DFT results

## Mn2 S3 Zn1 [Cm]
r2SCAN+rVV10 results
crystallographic density Dx: 3.81 g/cm^3
decomposition energy ΔEd (compound minus competing phases): 70 meV per atom
cohesive energy of the solid: 3.96 eV per atom